Calculated properties

Cs2CdTiSe4 in Fddd, gap: HSE06
functional: the Bethe-Salpeter equation (on r2SCAN's bands, from HSE06's gap)
photon energy of the first bright exciton (counted from HSE06's gap): 2.15 eV

RbMoO3F in Cm, gap: HSE06
functional: the Bethe-Salpeter equation (on r2SCAN's bands, from HSE06's gap)
photon energy of the first bright exciton (counted from HSE06's gap): 3.52 eV

Sr8Al12O21Te2 in Pm, gap: HSE06
functional: the Bethe-Salpeter equation (on r2SCAN's bands, from HSE06's gap)
photon energy of the first bright exciton (counted from HSE06's gap): 2.44 eV